According to HSE06, an N vacancy close to the Si3N4/Al0.25Ga0.75N interface for the two polar orientations of Al0.25Ga0.75N (2.3 Å into amorphous Si3N4 from interface 2 (N face, (000-1), of Al0.25Ga0.75N), site bonded to 3 Si) (remark: one site in one model; a metastable level; a nearby site is lower; a lower state of another sort isn't counted; the defect moves or rebonds away from this site; not converged with the cell's size; this method missed its lab check) has a 0/-1 CTL relative to the Al0.25Ga0.75N VBM of 2.33 eV, an E_CBM(Al0.25Ga0.75N) − ε(0/-1) of 1.39 eV, a 0/-1 trap level above the valence band edge of amorphous Si3N4 of 1.75 eV and an E_CBM(a-Si3N4) − ε(0/-1) of 2.69 eV.

According to r²SCAN, a near-interface H_i at the Al0.25Ga0.75N(0001)/Al2O3 interface (2.4 Å from interface 1 into the amorphous Al2O3 layer, Ga-polar Al0.25Ga0.75N(0001) in contact with a-Al2O3, +1 charge state bonded to 1 O, -1 charge state bonded to 3 Al) (remark: one site in one model; one charge is only metastable; its depth differs with its charge; the same calculation in HSE06 missed its lab check) has a +1/0 CTL relative to the Al0.25Ga0.75N VBM of 3.95 eV.